At the rVV10 level, Rb2ZrCl6 (rubidium hexachlorozirconate) (space group #148) (ε_biax = +3.6% in the (11-20) plane) (remark: doubtful: the cell's symmetry or starting geometry may have kept it from a lower structure) shows a ΔE vs. the undeformed cell of 7.219 meV atom⁻¹ and an average in-plane normal stress (+ tensile, − compressive) of 1.068 GPa.